DFT results

CdZn5Se4TeS [P3]; SevenNet-l3i5 (machine-learned potential); polycrystalline shear wave velocity 1.952 km s⁻¹; θD^el 223.3 K
Hf2TaMoGe2 [Pmc2_1]; MACE-MPA-0 (machine-learned potential); polycrystalline shear wave velocity 2.731 km s⁻¹; θD^el 348.6 K
Co6Pd2FeNi [Amm2]; MACE-MPA-0 (machine-learned potential); polycrystalline shear wave velocity 2.499 km s⁻¹; θD^el 363.7 K
MnCo3Al4 [P4/mmm]; PBEsol; polycrystalline shear wave velocity 4.299 km s⁻¹; θD^el 627.8 K